defect complex V_O + 2 F near the heterointerface of an amorphous SiO2 film on amorphous InGaZnO4, within non-crystalline InGaZnO4, 0.8 Å from interface no. 1
functional: r2SCAN
remark: one site in one model; not checked against measurements
binding energy (positive if bound) relative to 2 free F atoms (charge 0 before and after): 10.97 eV

aqueous cleavage of the Si-N bond of Si(NH2)2(OH)-NHSiH3 (a cluster model of silicon nitride) by acetic acid, explicit solvation by 3 further H2O, 1 mol dm⁻³ etchant, by an associative mechanism
functional: ωB97M-V/SMD//B3LYP-D4
remark: this method missed its lab check; probably overstates the barrier, as another protonated group would leave first; ωB97M-V's Si-N barriers are far below those from measured etch rates
Gibbs energy barrier at 25 °C (largest rise from the reactants or any minimum reached first): 57.6 kJ/mol
log10 of the Eyring rate per bond in s⁻¹ (25 °C, 1 mol/L of etchant): 2.7

Mo(110)-(2×1) with 0.5 ML of O in threefold hollow sites, surface O atom (bonded to H and 2 Mo; donating an H bond to O; 0.5 Å above the adsorbate-free surface's top heavy atom) beside reacted HCOOH (split into CHO2 (on Mo) and H (on O)), areal coverage of 0.89 per square nanometer
functional: r2SCAN on r2SCAN+rVV10 geometries
remark: other products may be lower
Bader charge of O (ground state): -1.22 e
Bader charge of O (with the core hole, counting its charge): -0.82 e

the aqueous conversion of [VO(C3H2O4)(OH)(H2O)2] (octahedral, singlet, ligand bound by 2 carboxyl O) to [VO2(C3H3O4)(H2O)2] (trigonal bipyramidal, singlet, ligand bound by 1 carboxyl O, protonated at carboxyl O), balanced by liquid water; ligand, in any protonation state: malonate
functional: ωB97M-V/SMD//B3LYP-D4 with 12 explicit outer waters and a learned potential's vibrations
remark: not checked against measurements; unsure by about 10 kJ/mol
standard Gibbs energy change at 25 °C: 23.0 kJ/mol